{"formula": "layered hexagonal AlN alloyed with B and Gd (12.5% and 12.5% of the cation sublattice, respectively), flat layers imposed", "case": "fully relaxed, single Al36B6Gd6N48 SQS", "xc": "r2SCAN+rVV10", "effective CN of N": 3.1, "mean bond distance of N to its bonded neighbours [angstrom]": 1.815}
{"formula": "layered hexagonal AlN alloyed with Be and Ge (8.33% and 8.33% of the cation sublattice, respectively), flat layers imposed", "case": "fully relaxed, single Al40Be4Ge4N48 SQS", "xc": "r2SCAN+rVV10", "effective CN of N": 4.4, "mean bond distance of N to its bonded neighbours [angstrom]": 1.922}
{"formula": "layered hexagonal (held flat) AlN with Sr on 12.5% of the cation sites and Ti on 12.5% of the cation sites", "case": "stress-free, one quasi-random Al36Sr6Ti6N48 cell", "xc": "r2SCAN+rVV10", "effective CN of N": 4.1, "mean bond distance of N to its bonded neighbours [angstrom]": 1.975}
{"formula": "layered hexagonal (held flat) AlN with Sr on 12.5% of the cation sites and Si on 12.5% of the cation sites", "case": "stress-free, one quasi-random Al36Sr6Si6N48 cell", "xc": "r2SCAN+rVV10", "effective CN of N": 3.7, "mean bond distance of N to its bonded neighbours [angstrom]": 1.923}
{"formula": "(Si, C)-codoped zb-Al0.67Sc0.33N (Si on 8.33% of cation sites, C on 8.33% of anion sites)", "case": "fully relaxed, single Al28Sc16Si4C4N44 SQS", "xc": "r2SCAN+rVV10", "effective CN of N": 3.8, "mean bond distance of N to its bonded neighbours [angstrom]": 1.943, "effective CN of C": 3.6, "mean bond distance of C to its bonded neighbours [angstrom]": 1.929}
{"formula": "polar orthorhombic (Pca21) Hf0.5Zr0.5O2 with N on 3.12% of the anion sites and compensating vacancies on 1.56% of the O sites", "case": "clamped to the polar phase's (001) plane at -2% biaxial strain, in its own lowest orientation, one quasi-random Hf16Zr16O61N2 cell", "xc": "r2SCAN+rVV10", "effective CN of N": 3.8, "mean bond distance of N to its bonded neighbours [angstrom]": 2.130}
{"formula": "sphalerite-type GaN with Li and Zr occupying 12.5% and 25% of the cation sublattice, respectively", "case": "fully relaxed, single Ga30Zr12Li6N48 SQS", "xc": "r2SCAN+rVV10", "effective CN of N": 3.9, "mean bond distance of N to its bonded neighbours [angstrom]": 1.994}
{"formula": "sphalerite-type AlN with Be and Zr occupying 8.33% and 8.33% of the cation sublattice, respectively", "case": "fully relaxed, single Al40Be4Zr4N48 SQS", "xc": "r2SCAN+rVV10", "effective CN of N": 3.9, "mean bond distance of N to its bonded neighbours [angstrom]": 1.898}
{"formula": "sphalerite-type GaN with Mg and Sn occupying 4.17% and 4.17% of the cation sublattice, respectively", "case": "fully relaxed, single Ga44Mg2Sn2N48 SQS", "xc": "r2SCAN+rVV10", "effective CN of N": 4.0, "mean bond distance of N to its bonded neighbours [angstrom]": 1.953}
{"formula": "rock salt AlN with Ga on 16.7% of the cation sites and Gd on 16.7% of the cation sites", "case": "stress-free, one quasi-random Al32Ga8Gd8N48 cell", "xc": "r2SCAN+rVV10", "effective CN of N": 5.0, "mean bond distance of N to its bonded neighbours [angstrom]": 2.076}
{"formula": "layered hexagonal GaN alloyed with Zn and Zr (16.7% and 16.7% of the cation sublattice, respectively), flat layers imposed", "case": "-2% biaxial strain relative to the wurtzite phase's (0001) plane, one Ga32Zn8Zr8N48 SQS cell", "xc": "r2SCAN+rVV10", "effective CN of N": 3.1, "mean bond distance of N to its bonded neighbours [angstrom]": 1.872}
{"formula": "layered hexagonal AlN alloyed with Zn and Sn (4.17% and 4.17% of the cation sublattice, respectively), flat layers imposed", "case": "fully relaxed, single Al44Zn2Sn2N48 SQS", "xc": "r2SCAN+rVV10", "effective CN of N": 4.6, "mean bond distance of N to its bonded neighbours [angstrom]": 1.954}
{"formula": "sphalerite-type AlN with Mg and Ge occupying 25% and 25% of the cation sublattice, respectively", "case": "fully relaxed, single Al24Mg12Ge12N48 SQS", "xc": "r2SCAN+rVV10", "effective CN of N": 3.8, "mean bond distance of N to its bonded neighbours [angstrom]": 1.911}